Crystal; Space group; Method; Remark; Result
tetragonal Be2CuPd3; P4/mmm; DFT (r2SCAN); -; "Drude plasma frequency 6.47 eV; √⟨v_F²⟩ 9.09 ×10⁵ m/s; ρλ 11.5 ×10⁻¹⁶ Ω m²; minimum plasma frequency 6.38 eV; maximum Drude plasma frequency 6.65 eV; electrical resistivity times electron mean free path (ρ·λ) for transport along the best axis 9.54 ×10⁻¹⁶ Ω m²"
hexagonal AlCuHfNi; P63mc; DFT (r2SCAN); -; "Hf 5d orbital occupancy per atom 3.2; normalized first moment of the occupied Hf 5d projected density of states about E_F -2.65 eV; Ni 3d orbital occupancy per atom 8.8; normalized first moment of the occupied Ni 3d projected density of states about E_F -2.31 eV; Cu 3d orbital occupancy per atom 9.6; normalized first moment of the occupied Cu 3d projected density of states about E_F -3.86 eV"
triclinic Br8SrTl2U; P-1; r²SCAN+U shifted to the HSE06 gap; -; "n(589 nm) at 34° from the a axis 1.85; index of refraction at 589 nm for light polarized 22° from the c-axis 1.92; refractive index for 589 nm light polarised at an angle of 52° to the b-axis 1.96"
orthorhombic BaS3Se; Pnma; r²SCAN+rVV10; -; "elastic tensor component C11 37.3 GPa; elastic tensor component C12 13.3 GPa; elastic tensor component C13 25.0 GPa; elastic tensor component C22 83.0 GPa; elastic tensor component C23 22.9 GPa; elastic tensor component C33 63.1 GPa"
tetragonal Ru5Sc3Si2; P4/mbm; DFT (r2SCAN); -; "perceptual lightness L* 73; colour parameter a* -2; yellowness (b*) -3; C* (CIELAB color) 4"
KGd(BH4)4; P21/c; DFT (r2SCAN); -; Gd atomic magnetic moment μ(Gd) 6.87 μB
hexagonal GaNi3Sc2; P63/mmc; DFT (r2SCAN); -; atomic volume 14 Å³/atom
orthorhombic Al3Ca4Pd; Pmm2; DFT (r2SCAN); -; "ε′(633 nm) -7.7; imaginary relative permittivity (2nk) at 633 nm 12"
monoclinic Co2Sn5; C2/c; DFT (r2SCAN); -; "ε′(633 nm) 9.1; imaginary relative permittivity (2nk) at 633 nm 30"
Zr4GeSb7; Pm; DFT (r2SCAN); -; "elastic tensor component C11 165 GPa; elastic tensor component C12 64.0 GPa; elastic tensor component C13 52.2 GPa; elastic tensor component C22 160 GPa; elastic tensor component C23 50.6 GPa; elastic tensor component C33 179 GPa"
rhombohedral Cu2Ge2Mg2Sr; R-3m; DFT (r2SCAN); -; "average Bader volume per Sr atom 20.0 Å3; average Bader volume per Mg atom 6.5 Å3; average Bader volume per Cu atom 20.5 Å3; average Bader volume per Ge atom 31.5 Å3"
monoclinic C3Sc2Ta4Zn3; C2/c; DFT (r2SCAN); -; atomic volume 15 Å³/atom
Fr2(O2)F6; P1; DFT (r2SCAN); -; electron effective mass m* 9.40 m₀
cubic CuPd6Sc; Fm-3m; DFT (r2SCAN); -; "V_zz(Sc) 0.00 ×10²¹ V/m²; V_zz(Pd) 10.1 ×10²¹ V/m²; EFG asymmetry parameter η at the Pd site 0.20; size of the Pd NMR quadrupolar coupling C_Q 162 MHz; highest pure quadrupole resonance frequency of palladium 48.1 MHz; V_zz(Cu) 0.00 ×10²¹ V/m²"
monoclinic Au2Ni3Zn4; C2/m; DFT (r2SCAN); -; "shortest Zn–Zn bond length 2.45 Å; NN Ni–Zn separation 2.55 Å; NN Au–Zn separation 2.62 Å"
AuAlTe2; Ibam; r²SCAN+rVV10; -; "Au 5d orbital occupancy per atom 9.8; mean energy of the filled gold 5d states measured from the valence band edge -3.15 eV; Al 3p orbital occupancy per atom 1.8; Te 5s orbital occupancy per atom 1.7; mean energy of the filled tellurium 5s states measured from the valence band edge -11.14 eV; Te 5p orbital occupancy per atom 4.4"
cubic As5PZn8; F-43m; DFT (r2SCAN); -; "Drude plasma frequency 3.03 eV; √⟨v_F²⟩ 4.32 ×10⁵ m/s; ρλ 25.2 ×10⁻¹⁶ Ω m²"
hexagonal ErMnO3; P63cm; r²SCAN+U; "4f levels left out; 4f moments left out"; "band-gap shift per unit pressure 10.4 meV/GPa; calculated band-gap deformation potential dE_g/d ln V -1.78 eV; calculated rate of change of the minimum vertical gap with the natural logarithm of volume -1.78 eV; logarithmic volume derivative of the magnetic moment 0.30; bulk modulus 172 GPa"
BiGa2Al(BO3)4; C2; DFT (r2SCAN); -; "elastic tensor component C44 61.9 GPa; elastic tensor component C55 99.9 GPa; elastic tensor component C66 93.1 GPa; elastic tensor component C15 -30.1 GPa; elastic tensor component C25 -44.4 GPa; elastic tensor component C35 -38.6 GPa"
rhombohedral Ce3Rb4S8U; R-3m; r²SCAN+rVV10; -; "Rb 4p orbital occupancy per atom 6.0; mean energy of the filled rubidium 4p states measured from the valence band edge -12.29 eV; Ce 5d orbital occupancy per atom 1.7; Ce 4f orbital occupancy per atom 1.2; mean energy of the filled cerium 4f states measured from the valence band edge -0.69 eV; U 6d orbital occupancy per atom 1.9"
hexagonal TiZr3; P63/mmc; DFT (r2SCAN); -; DOS(E_F) 0.82 per eV per atom
C3H8AgN5O2; P21; r²SCAN+rVV10; -; "V_zz(Ag) -24.8 ×10²¹ V/m²; EFG asymmetry parameter η at the Ag site 0.28"
tetragonal AlNScZr2; P4/mmm; DFT (r2SCAN); -; "N 2p orbital occupancy per atom 4.1; normalized first moment of the occupied N 2p projected density of states about E_F -5.04 eV"
orthorhombic AuGa4PtSc2; Amm2; DFT (r2SCAN); metallic, and in good metals electrons carry most of the heat; "K/μ 1.99; longitudinal speed of sound 4.72 km/s; sound velocity v_T (shear mode) 2.59 km/s; mean sound velocity v_m 2.89 km/s; Θ_D 333 K; κ_min 0.83 W m⁻¹ K⁻¹"